First-principles data

Formula	System	Method	Remark	Result
*SiClI2 → *SiI2 + *Cl on the Si/Ti-terminated Ti5Si3(0001) facet	-	RPBE//rev-vdW-DF2	the program warned about an electronic state; an earlier saddle may be higher; further bonds break past the saddle	activation barrier from the adsorbed reactant 0.40 eV
*CH3CH2OH → *CH2CH2OH + *H on CH2CHCH2*-precovered Ir(111), 2.9 CH2CHCH2* nm⁻²	surface cell area 1.03 nm²	optB88-vdW//rev-vdW-DF2	the same calculation in rev-vdW-DF2 missed its lab check on clean surfaces' barriers	activation barrier from the adsorbed reactant 1.05 eV; reverse activation barrier from the separately adsorbed products 0.97 eV
the reaction SiI2* → SiI* + I* on Si-terminated Mo5Si3(110)	-	rev-vdW-DF2	this method missed its lab check	activation barrier from the adsorbed reactant 0.30 eV; energy of the transition state relative to the gas-phase reactant -2.52 eV
the reaction CH3CH(CH3)OH* → CH3CH(CH2)OH* + H* on Rh(111) precovered with 1.9 (EtCp) per nm²	1.57 nm² cell	RPBE//rev-vdW-DF2	-	activation barrier from the adsorbed reactant 1.02 eV
the reaction Ti(CH3)Cl3* → Ti(CH3)Cl2* + Cl* on Si-terminated C54-TiSi2(111) precovered with 5.9 I per nm²	1.36 nm² cell	RPBE//rev-vdW-DF2	an adsorbed state may be short-lived; the layer has a lower arrangement that the search missed; the reactant is unbound in this method, so this means little	activation barrier from the adsorbed reactant 0.64 eV
SiBr2Cl* dissociation into SiBr2* + Cl* on ScSi(010) (Sc/Si termination, c < a < b setting)	-	r²SCAN+rVV10//rev-vdW-DF2	the same calculation in rev-vdW-DF2 missed its lab check; the barrier may be too low, as DFT didn't follow the whole path	activation barrier from the adsorbed reactant 0.12 eV
reaction chd* → cyclo[CH2CHCHCHCHCH]* + H* on Ru(0001) precovered with 1.3 hfac per nm²	1.59 nm² cell, chd: 1,3-cyclohexadiene, hfac: hexafluoroacetylacetonate	optB88-vdW//rev-vdW-DF2	the same calculation in rev-vdW-DF2 missed its lab check on clean surfaces' barriers	activation barrier from the adsorbed reactant 0.08 eV
reaction Cu(acac)2* → Cu(CH3C(O)CHC(CH2)O)(acac)* + H* on Al/Cu-terminated θ-CuAl2(101)	acac: acetylacetonate	RPBE//rev-vdW-DF2	it probably has a faster way to split	activation barrier from the adsorbed reactant 1.01 eV; energy of the transition state relative to the gas-phase reactant -1.14 eV